Computed values

Formula & Case & Method & Effective coordination number of Zr & Mean bond length around Zr [Å] & Effective coordination number of O & Mean bond length around O [Å] \\
\hline
ZrO$_{2}$ in the tetragonal P42/nmc phase & clamped to the polar phase's (001) plane at -1% biaxial strain, in its own lowest orientation & r²SCAN+rVV10 & 6.7 & 2.150 & 3.3 & 2.150 \\